Computed values

## CaZnAsCl [R-3m, #166], ultrathin sheet, 2 layers
HSEsol results
calculated E_g: 1.72 eV

## K4ThO4(010) [C2/m, #12], 3.7 Å film
HSE06 results
electron affinity (EA): 1.11 eV

## ordered Hg0.4Zn0.6S0.8Se0.2 [Cm, #8]
PBEsol results
electron effective mass m*: 0.08 mₑ

## CaTi2Ir2 [I4/mmm, #139], neutral Ca-on-Ti antisite defect, 25-atom cell
HSE06 results
DOS within ~0.4 eV of E_F: 0.531 states/eV per atom